crystal, space group, case, measured, method, remark, result
tetragonal IrCuAl4 intermetallic, "I422, #97", -, -, PBE, -, mean atomic volume 15.4 Å^3/atom
rock-salt NaF, Fm-3m, "(001) surface, 11.7 Å film", -, PBEsol, -, electron affinity 0.96 eV
TaW, P2/m, "(010) surface, 6.8 Å film", -, r2SCAN, -, work function Φ 4.85 eV
B2 CoAl, "Pm-3m, #221", "(110) slab, film 4.0 angstroms in thickness", -, r2SCAN, doubtful: it includes the strain energy of another functional's geometry, γ_surf 2.59 J m-2
tetragonal Al6AgAu intermetallic, "P4/mmm, #123", -, -, WC, -, average DOS within approximately ±0.4 eV of the Fermi level 0.405 states/eV per atom
hexagonal LiAg intermetallic, "P6_3/mmc, #194", -, -, PW91, -, formation energy per atom -0.18 eV per atom
trigonal SnGeSi, "P3m1, #156", -, -, SCAN, -, average DOS within approximately ±0.4 eV of the Fermi level 0.062 states/eV per atom
Li3FeN2, C2/c, "neutral Li-on-Fe antisite, 24-atom cell, from the pure elements", -, MACE-MPA-0 (machine-learned potential), -, formation energy E_f -0.46 eV
trigonal PtSeTe, "P3m1, #156", "chlorine-on-selenium substitution (Cl_{Se}), on 1 of 9 sublattice sites", -, PBE, -, average DOS within approximately ±0.4 eV of the Fermi level 0.343 states/eV per atom
open-framework Si (Si24), -, "neutral vacancy (V_{Si}) (site 2 of 3), 60-atom supercell", "undoped Si (orthorhombic o-Si24 (CAS zeolite type), Cmcm): band gap = 1.3 eV (quasidirect, approximate)", SCC-DFTB (tight binding), -, theoretical largest energy gap near the Fermi level 0.997 eV; theoretical HOMO-LUMO energy gap ΔE_HL 0.045 eV
hexagonal LuYIr6B3C, "P-6m2, #187", -, -, RPBE, -, average DOS within approximately ±0.4 eV of the Fermi level 0.359 states/eV per atom
monoclinic tin scandium telluride Sn2Sc2Te5, "Cm, #8", -, -, PET-MAD-S 1.6 (machine-learned potential), -, mean atomic volume 31.8 Å^3/atom
In3GaSe4, -, sheet, -, PBEsol, -, ionization potential 5.97 eV
orthorhombic zinc arsenide ZnAs, "Pbca, #61", "(100) slab, film 8.6 angstroms in thickness", -, PBE, -, γ_surf 0.42 J m-2
Ge2N2O, -, "slab model of the (110) surface, ~9 Å thick, outermost N replaced by Sb", -, HSEsol, -, theoretical direct band gap 1.685 eV
Pd, -, -, "bulk modulus = 195 GPa (fcc, 0 K)", SevenNet-0 (machine-learned potential), -, bulk elastic modulus 164 GPa
orthorhombic SiGe, "Imm2, #44", "(010) slab, H-capped slab of thickness 7.9 Å", -, PBEsol, -, electron affinity 3.49 eV
monoclinic W2S3Se, "Cm, #8", "nanosheet, 2-layer-thick film", -, MACE-MPA-0+D3(BJ) (machine-learned potential), -, cleavage energy 0.52 J m-2
monoclinic Ag2CuAl2 intermetallic, "C2/m, #12", "(001) slab, film 9.3 angstroms in thickness", -, PET-OMat-S (machine-learned potential), -, γ_surf 0.96 J m-2
rhombohedral magnesium tin arsenide MgSnAs2, "R3m, #160", "(11-20) slab, film 6.4 angstroms in thickness", -, revPBE, doubtful: it includes the strain energy of another functional's geometry, γ_surf 0.46 J m-2
hexagonal BAs, "P6_3/mmc, #194", -, -, rev-vdW-DF2, doubtful, length of lattice vector c 7.358 Å
monoclinic Ru3Ga4 intermetallic, "C2/m, #12", -, -, MACE-MPA-0 (machine-learned potential), -, Hill-averaged shear modulus G_H 33.92 GPa; aggregate Young's modulus Y (VRH) 89.57 GPa
monoclinic Ca4F6BrCl, "Pm, #6", -, -, PBEsol, -, volumetric mass density 3.153 g/cm^3; average distance from each atom to its closest neighbor 2.356 Å; lattice parameter a 6.655 Å; b-axis length 3.844 Å; length of lattice vector c 8.324 Å; lattice parameter β (conventional cell) 105.5 deg
tetragonal SiS2, I-42d, "(110) surface, 9.7 Å film", -, PBEsol, -, γ_surf 0.70 J m-2